DD-RSH-CAM with spin-orbit coupling gives LiNbO3-type LiO$_{3}$Ta a computed band gap of 6.47 eV. In the lab, it shows a band gap of 4.6 eV.
evGW0 from r2SCAN predicts that As$_{2}$Bi$_{4}$S$_{3}$ (P$\bar{3}$m1) has a least direct gap by evGW0 of 1.07 eV.
r²SCAN predicts that Hg4CdSe5 (I-4m2) has a shear modulus of 14 GPa and a Young's modulus of 38 GPa.
r2SCAN+rVV10 gives Ag$_{2}$GeMgSe$_{4}$ (I$\bar{4}$) a volume of 25.4 Å³ per atom.